formula & space group & case & method & remark & isotropic ¹¹⁹Sn hyperfine coupling a [MHz] & axial ¹¹⁹Sn hyperfine coupling b (A∥ = a + 2b) [MHz] \\
\hline
rutile SnO2 & P42/mnm & In on Sn's site next to interstitial H, charge +1, spin 1/2, about C1 symmetry, nucleus: Sn with 6 O at 2.04 to 2.09 Å, 4.78 Å from the atom with the most spin & DD-PBE0 on HSE06 geometries & the isotropic part lacks core polarization & 18.0 & -0.93 \\